ωB97X-D3(BJ) run on transition state of the gas-phase ligand exchange Ti(N(CH3)2)3Cp + Si2H6 → TiH(N(CH3)2)2Cp + CH3N(CH3)SiH2SiH3, reaction path with spin multiplicity 1 finished: r(Ti–N) for the bond being broken = 2.06 Å, Mayer bond order of the breaking Ti–N bond = 0.68, r(Si–H) for the bond being broken = 1.50 Å, Mayer bond order of the breaking Si–H bond = 0.80, forming Ti–H bond length = 2.37 Å, Ti–H Mayer bond order (forming bond) = 0.15